First-principles data

DFT (PBE) run on Ti3P2S3 (P-62m, hexagonal), (0001) biaxial strain, ε = -0.5% finished: density of states within about 0.2 eV of the Fermi level = 0.294 states/eV per atom, energy relative to the unstrained cell = 0.858 meV/atom, mean in-plane stress, positive in tension = -1.479 GPa
rev-vdW-DF2 run on GeSi3O8 (C2, monoclinic), under biaxial strain of +2% in the (001) plane, other dimensions fixed finished: calculated band gap = 4.67 eV
DFT (PBE) run on MoCrN2 (P-3m1, trigonal) (remark: doubtful) finished: energy of formation = -0.45 eV per atom
SevenNet-0 (machine-learned potential) run on ZrMo2O8 (C2/c), +1% uniaxial strain along [100] finished: energy relative to the unstrained cell = 0.286 meV/atom, uniaxial stress, positive in tension = 0.678 GPa
hybrid DFT (HSE06) run on Li8GeO6 (R-3), +1.6% biaxial strain in the (0001) plane, other dimensions held finished: calculated band gap = 5.76 eV
PBE+D3 run on GaIn3Te2Se2, 2D sheet, uniaxial ΔL/L0 = +1% along the in-plane direction orthogonal to a shortest lattice vector finished: hole mass (harmonic mean over directions) = 0.235 m_e
PET-OMat-S (machine-learned potential) run on Sc3NTe3 (P-62m, hexagonal) finished: shear modulus (Hill average) = 16.26 GPa, Young's modulus (Hill average) = 43.65 GPa, elastic constant C11 = 80.82 GPa, elastic constant C12 = 31.60 GPa, elastic constant C13 = 20.29 GPa, elastic constant C33 = 110.0 GPa
DFT (PBE) run on Zr2ScKO6 (Amm2, orthorhombic) finished: density = 4.172 g/cm³, mean distance to the nearest neighbour = 2.100 Å, lattice constant a = 8.265 Å, lattice constant b = 5.750 Å, lattice constant c = 6.071 Å, mean distance from the Zr site to its 6 nearest neighbours = 2.114 Å
MACE-MPA-0 (machine-learned potential) run on NiAgCo (P3m1, trigonal), ε_[0001] = -2.25%, uniaxial finished: energy relative to the unstrained cell = 4.645 meV/atom, uniaxial stress, positive in tension = -4.968 GPa
vdW-DF-cx run on GaInAsSb (R3m) finished: calculated band gap = 0.00 eV
PBE0 run on Sc2S3 (C2/m) finished: calculated smallest direct gap = 3.272 eV [measured: Sc2S3 (Fddd): band gap 2.78 eV]
PBE+D3 run on SrMg2CO (P3m1), -2.4% biaxial strain in the (10-10) plane finished: lowest optical phonon at the zone centre (negative if imaginary) = 134.3 cm⁻¹